Computed values

r2SCAN+rVV10 gives cation-codoped polar orthorhombic ZrO2 containing La (3.12% of cation sites) and Ta (3.12% of cation sites) (fully relaxed, single Zr30LaTaO64 SQS) a mean static dielectric constant at fixed strain of 26.0, a static dielectric constant along the long a axis at fixed strain of 22.0, a clamped static relative permittivity along b of 28.0 and an ε_33^S (static, polar axis c) of 27.8.